First-principles data

tetragonal CuAsO4 (space group #82)
functional: PET-MAD-S 1.6 (machine-learned potential)
lowest zone-centre optic mode frequency (negative when imaginary): 172.7 cm⁻¹
mean κ_lat (T = 300 K): 12.16 W/(m K)
basal-plane (⊥ c) lattice thermal conductivity at room temperature: 15.30 W/(m K)
κ_L along the c axis at room temperature: 5.874 W/(m K)
direction-averaged lattice contribution to the thermal conductivity at room temperature with every element isotopically pure: 12.20 W/(m K)

tetragonal ordered Mg0.75Zn0.25S (space group #123)
functional: SevenNet-l3i5 (machine-learned potential)
volume per atom: 17.6 Å³ per atom